PBEsol on r²SCAN+rVV10 geometries gives a Pca2_1 HfO2 (101) slab in vacuum (8 cation layers) (polar c axis, F⁻ adsorption on the positive face and F-for-O substitution on the negative face, 2 of each per 36 Å² surface cell) (remark: not checked against measurements) an energy of the uncleaved crystal above the bulk monoclinic phase (space group P21/c) of 60.0 meV per cation. r²SCAN on r²SCAN+rVV10 geometries gives a free-standing ZrO2 slab (parent phase: tetragonal P42/nmc, orientation: (100), cation layers: 8) (planes indexed in a 3.6 Å × 3.6 Å × 5.2 Å cell, 3 O → 2 N exchanges at a coverage of 1 per 37 Å² cell on each face) (remark: not checked against measurements) an energy of the uncleaved crystal above the bulk monoclinic phase (space group P21/c) of 79.8 meV per cation. one-shot HSE06 on r²SCAN+rVV10 orbitals and geometries gives a free-standing Hf0.5Zr0.5O2 slab (parent phase: tetragonal P42/nmc, orientation: (112), cation layers: 8) (orientation given in the axes of a 3.6 × 3.6 × 5.2 Å cell, Hf planes alternating with Zr planes, 4 H2O per surface, in-plane cell area 37 Å²) (remark: not checked against measurements) an energy of the uncleaved crystal above the bulk monoclinic phase (space group P21/c) of 125.9 meV per cation.